Calculated properties

a free-standing (10-10) film of 12 cation layers cut from α (corundum, R-3c) Al2O3, indexed on a 4.8 × 4.8 × 13.0 Å cell, with 2 × (O replaced by 2 F) on each face per 62 Å² cell; LDA on r²SCAN+rVV10 geometries (remark: not checked against measurements); absolute value of the vacuum-level discontinuity across the film: 0.00 eV
m-HfO2 (101) slab in vacuum (P21/c, 8 cation layers), surface loading of 3 H2O for every 41 Å² of each face; LDA on r²SCAN+rVV10 geometries (remark: not checked against measurements; sensitive to the arrangement of H); absolute value of the vacuum-level discontinuity across the film: 0.00 eV
a free-standing (110) film of 4 cation layers cut from α-PbO2-type (Pbcn) SnO2, indexed on a 4.7 × 5.7 × 5.2 Å cell, with 2 HF taken up on each face per 39 Å² cell; PBEsol on r²SCAN+rVV10 geometries (remark: not checked against measurements; sensitive to the arrangement of H); absolute value of the vacuum-level discontinuity across the film: 0.00 eV
m-Hf0.5Zr0.5O2 (101) slab in vacuum (P21/c, 3 cation layers), alternating Hf and Zr planes, bare surfaces; LDA on r²SCAN+rVV10 geometries (remark: not checked against measurements; the film left that phase as it relaxed, and what it became depends on the search); absolute value of the vacuum-level discontinuity across the film: 0.09 eV
a free-standing (100) film of 8 cation layers cut from rock salt (Fm-3m) ZnO, 2×2 cell, with 2 H2O taken up on each face per 36 Å² cell; r²SCAN+rVV10 (remark: not checked against measurements; sensitive to the arrangement of H); absolute value of the vacuum-level discontinuity across the film: 0.01 eV; IP − IP_bare (each from the bulk valence band edge and averaged over both faces): -0.14 eV
slab model of the orthorhombic Pbcn ZrO2 (100) surface (free-standing, 6 cation layers), Miller indices referred to a 5.0 × 5.6 × 5.2 Å cell, clean surface; LDA on r²SCAN+rVV10 geometries (remark: not checked against measurements; the Pbcn crystal isn't quite a minimum; it may have no barrier to the lower form; only metastable); absolute value of the vacuum-level discontinuity across the film: 0.00 eV
a free-standing (10-10) film of 4 cation layers cut from hexagonal (P-3m1) La2O3, indexed on a 3.9 × 3.9 × 6.1 Å cell, 2×1 cell, with 5 H2O taken up on each face per 48 Å² cell; r²SCAN+rVV10 (remark: not checked against measurements; sensitive to the arrangement of H); absolute value of the vacuum-level discontinuity across the film: 0.00 eV
free-standing fluorite (Fm-3m) CeO2(111) slab with 5 cation layers, surface loading of 3 NH3 for every 51 Å² of each face; PBEsol on r²SCAN+rVV10 geometries (remark: not checked against measurements; some molecules are loosely bound and turn easily; sensitive to the arrangement of H); absolute value of the vacuum-level discontinuity across the film: 0.01 eV
free-standing rock-salt (Fm-3m) GaN(110) slab with 10 cation layers, (2×2) cell, 5 H2O(ads)/50 Å² on each side; r²SCAN on r²SCAN+rVV10 geometries (remark: not checked against measurements; sensitive to the arrangement of H); absolute value of the vacuum-level discontinuity across the film: 0.02 eV